Simulation summary

Formula & Symmetry & Theory & Electronic band gap at the PBE0 level [eV] \\
\hline
AlCr(BO3)2 & R-3 & PBE0 & 5.77 \\
LiEuF3 & Pnma & PBE0 & 4.60 \\